(101)-oriented NdNiAl surface (Pnma)
functional: BEEF-vdW, on RPBE's structures
adsorption energy of N by BEEF-vdW: -1.30 eV

(110)-oriented Fe₃Ru surface (Fm3̄m), slab: large
functional: BEEF-vdW, on RPBE's structures
adsorption energy of N by BEEF-vdW: -1.01 eV
adsorption energy of O by BEEF-vdW: -0.82 eV
adsorption energy of N less that of O by BEEF-vdW: -0.19 eV